{"compound": "rhombohedral Hg3P2I2", "space_group": "R-3m, no. 166", "method": "r2SCAN+rVV10", "density ρ [g/cc]": 7.26, "energy above the convex hull of competing phases [meV per atom]": 42, "E_coh per atom [eV/atom]": 1.91}
{"compound": "B1 ThC", "method": "PBEsol", "density ρ [g/cc]": 10.92, "energy above the convex hull of competing phases [meV per atom]": 29, "electronic DOS g(EF) [per eV per atom]": 0.55, "measured": "density = 10.6 g/cm³ (cubic, 298 K)"}
{"compound": "Sr2MnO4", "space_group": "I4/mmm", "method": "r2SCAN+U", "density ρ [g/cc]": 5.45, "energy above the convex hull of competing phases [meV per atom]": -6}
{"compound": "Ag2Zn3SiAs4", "space_group": "Pbca", "method": "r2SCAN+rVV10", "density ρ [g/cc]": 6.18, "E_coh per atom [eV/atom]": 2.85}
{"compound": "cubic Ca6Si2N", "space_group": "Fm-3m, no. 225", "method": "r2SCAN+rVV10", "density ρ [g/cc]": 2.36, "energy above the convex hull of competing phases [meV per atom]": 18, "E_coh per atom [eV/atom]": 3.75}
{"compound": "monoclinic SiSe3", "space_group": "P21, no. 4", "method": "r2SCAN+rVV10", "density ρ [g/cc]": 3.71, "energy above the convex hull of competing phases [meV per atom]": 37, "E_coh per atom [eV/atom]": 3.57}
{"compound": "monoclinic CuIr2O5", "space_group": "P2/m, no. 10", "system": "spin polarisation off", "method": "r²SCAN", "density ρ [g/cc]": 9.99, "E_coh per atom [eV/atom]": 4.89, "electronic DOS g(EF) [per eV per atom]": 0.514}
{"compound": "AlP", "space_group": "P42/mnm", "method": "r2SCAN+rVV10", "density ρ [g/cc]": 2.25, "E_coh per atom [eV/atom]": 4.30, "measured": "AlP (F-43m): density = 2.38 g/cm³ (298 K); AlP (zincblende, F-43m): cohesive energy = 198 kcal/mol, or 4.29 eV per atom"}